Co2RhNi3Mg6 in Immm, -2% biaxial strain in the (001) plane by PET-MAD-S 1.6 (machine-learned potential) -> lowest optical phonon at the zone centre (negative if imaginary) 77.01 cm⁻¹
rhombohedral BaAg4Sb2 in R-3m, no. 166 by MACE-MPA-0 (machine-learned potential) -> lowest optical phonon at the zone centre (negative if imaginary) 37.34 cm⁻¹
Cu2CdTiSTe3 in Cm by DFT (PBEsol) -> lowest optical phonon at the zone centre (negative if imaginary) 42.30 cm⁻¹
Ta2Sn2S7Se in P3m1 by HSE06+D3(BJ) -> lowest optical phonon at the zone centre (negative if imaginary) 22.69 cm⁻¹